Simulation summary

r²SCAN molecular dynamics gives one impact of a neutral 50 eV Ar atom on clean (100) surface of silicon with buckled dimers in a p(2×2) arrangement (incident along the normal, on a line that passes 1.31 Å from Si 0.7 Å below the top and 0.90 Å from Si 1.4 Å below the top, slab at 0 K) (remark: one trajectory, not a mean) a minimum projectile–Si distance along the trajectory of 1.46 Å and a maximum recoil energy of any Si target atom of 26.29 eV.